At the PBEsol ΔSCF on r²SCAN+rVV10 geometries level, a surface Mo atom (bonded to H and 10 Mo; level with the adsorbate-free surface's top heavy atom; one of 6 alike) beside reacted AsH3 (split into As (on Mo) and 3 × H (on Mo)) on clean Mo(110) (coverage 0.89 per nm²) (remark: its lab check passed, but had no case like this; other products may be lower) shows a BE(Mo 3d5/2) relative to the Fermi edge with single-line experimental calibration of 227.71 eV and a ΔBE(Mo 3d5/2) vs. the substrate peak of -0.19 eV.